monoclinic Al5Ag3S9 (#9) | DD-r2SCANH with spin-orbit coupling | theoretical band gap 3.6 eV